Calculated properties

a-InGaO (In:Ga = 1:2), O atom (bonded to 3 Ga at 1.91 to 2.00 Å), quenched sample no. 3, free of defects
functional: r²SCAN
remark: such values missed their lab check; a learned potential made the glass
C_Q(¹⁷O): 5.53 MHz
η (EFG): 0.17

amorphous In-Ga-Zn oxide (In:Ga:Zn = 1:3:6), O atom (bonded to 1 Ga and 2 Zn; 2.85 Å from the defect) (the lower in coupling of 2 such) at interstitial H (charge -1; as H on metal; nearest metals Zn at 1.6 Å, Zn at 1.9 Å, Zn at 2.7 Å, Ga at 2.9 Å and Zn at 3.3 Å)
functional: r²SCAN
remark: such values missed their lab check; a learned potential made the glass; usually not the lowest form at this charge; includes a lasting rearrangement of the glass; the sign means little, as η is near 1
C_Q(¹⁷O): -4.24 MHz
η (EFG): 0.94

amorphous In-Ga-Zn-O (In:Ga:Zn = 1:2:1), O atom (bonded to 3 Ga; 3.68 Å from the defect) at interstitial H (charge +1; as a hydroxyl; nearest metals Ga at 2.3 Å, In at 2.6 Å, Ga at 2.8 Å, Ga at 2.8 Å and Ga at 2.9 Å)
functional: LAK on r2SCAN geometries
remark: such values missed their lab check; a learned potential made the glass
C_Q(¹⁷O): 6.01 MHz

amorphous In-Ga-Zn-O (In:Ga:Zn = 3:1:1), O atom (bonded to 1 In, 1 Ga and 2 Zn; 2.93 Å from the defect) at an O vacancy with one H 4.0 Å away (charge -1; as H on metal; the missing O was bonded to 2 In and 2 Zn; the metals nearest to the vacant site are Ga at 1.6 Å, In at 1.6 Å, Zn at 2.1 Å, Ga at 3.2 Å and Zn at 3.4 Å)
functional: r²SCAN
remark: such values missed their lab check; a learned potential made the glass; it may ionize in a larger cell; metals trap two of the electrons, and in HSE06 such forms are almost never as stable as charge +1; the sign means little, as η is near 1
C_Q(¹⁷O): 2.56 MHz
η (EFG): 0.94

a-InGaO (In:Ga = 1:1), O atom (bonded to 2 In and 1 Ga at 1.84 to 2.18 Å), quenched sample no. 5, free of defects
functional: r²SCAN
remark: such values missed their lab check; a learned potential made the glass
C_Q(¹⁷O): 6.48 MHz
η (EFG): 0.17

amorphous In-Ga-Zn-O (In:Ga:Zn = 5:1:3), O atom (bonded to 3 In and 1 Zn at 1.98 to 2.27 Å), quenched sample no. 6, free of defects
functional: HSE06 on r2SCAN geometries
remark: such values missed their lab check; a learned potential made the glass
C_Q(¹⁷O): -2.27 MHz

amorphous In-Ga-Zn-O (In:Ga:Zn = 1:1:2), O atom (bonded to 2 Ga and 1 Zn; to 2 Ga without the defect; 2.87 Å from the defect) at an O vacancy with one H 4.8 Å away (charge -1; as H on metal; the missing O was bonded to 1 In and 2 Zn; the metals nearest to the vacant site are In at 1.4 Å, Zn at 2.0 Å, Zn at 2.5 Å, Zn at 3.1 Å and Zn at 3.3 Å)
functional: HSE06 on r2SCAN geometries
remark: such values missed their lab check; a learned potential made the glass; metals trap two of the electrons, and in HSE06 such forms are almost never as stable as charge +1
C_Q(¹⁷O): 5.20 MHz

amorphous Ga-Zn oxide (Ga:Zn = 1:5), O atom (bonded to 1 Ga and 3 Zn; 2.94 Å from the defect) at interstitial H (charge +1; as a hydroxyl; nearest metals Zn at 2.5 Å, Zn at 2.5 Å, Zn at 2.6 Å, Zn at 2.8 Å and Zn at 2.9 Å)
functional: HSE06 on r2SCAN geometries
remark: such values missed their lab check; a learned potential made the glass; includes a lasting rearrangement of the glass
C_Q(¹⁷O): -3.21 MHz

a-GaZnO (Ga:Zn = 1:2), O atom (bonded to 1 Ga and 2 Zn at 1.79 to 1.97 Å), quenched sample no. 3, free of defects
functional: r²SCAN
remark: such values missed their lab check; a learned potential made the glass
C_Q(¹⁷O): 3.32 MHz
η (EFG): 0.57

a-InGaO (In:Ga = 2:1), O atom (bonded to 4 In; 3.54 Å from the defect) at interstitial H (charge -1; as a hydroxyl; nearest metals In at 2.8 Å, In at 2.8 Å, In at 3.0 Å, In at 3.0 Å and In at 3.2 Å)
functional: r²SCAN
remark: such values missed their lab check; a learned potential made the glass; metals trap two of the electrons, and in HSE06 such forms are almost never as stable as charge +1; includes a lasting rearrangement of the glass
C_Q(¹⁷O): 1.95 MHz
η (EFG): 0.46

amorphous In-Ga-Zn oxide (In:Ga:Zn = 2:1:2), O atom (bonded to 1 In, 1 Ga and 1 Zn at 1.79 to 2.14 Å), defect-free, quenched sample 7
functional: HSE06 on r2SCAN geometries
remark: such values missed their lab check; a learned potential made the glass; the sign means little, as η is near 1
C_Q(¹⁷O): 4.41 MHz

amorphous In-Ga-Zn-O (In:Ga:Zn = 4:1:1), O atom (bonded to 2 In, 1 Ga and 1 Zn; 3.49 Å from the defect) at an O vacancy (charge 0; the missing O was bonded to 2 In, 1 Ga and 1 Zn; nearest metals Zn at 1.7 Å, Ga at 2.0 Å, In at 2.4 Å, In at 2.6 Å and Ga at 3.2 Å)
functional: LAK on r2SCAN geometries
remark: such values missed their lab check; a learned potential made the glass
C_Q(¹⁷O): 2.33 MHz